Calculated properties

r2SCAN+U predicts that MgFe2O(PO4)2 (space group Pnma, no. 62) has a B0 of 79 GPa.